DFT results

Ba(OH)2·2H2O (space group Cm) by r2SCAN+rVV10 -> formation energy per atom -1.5 eV/atom
zirconium nickel phosphide ZrNi4P2 (space group P4_2/mnm) by DFT-PBE -> magnetization M 0.0 μB/atom
TiV2GeB4 (space group P-6m2) by DFT-r2SCAN -> cell volume per atom 10 Å³ per atom
K-Mg-Pb compound K2MgPb (space group Cmcm) by DFT-r2SCAN -> theoretical density 3.22 g/cm^3, cohesive energy E_c 1.80 eV/atom